First-principles data

r2SCAN+rVV10 with HSE06 band edges predicts that Amm2 La4O4Se3(110) on P-3m1 Nd2O2Se(01-11) (remark: 4f levels left out) has a VBO (La4O4Se3 − Nd2O2Se) of 0.36 eV and a CBO (La4O4Se3 − Nd2O2Se) of -0.40 eV.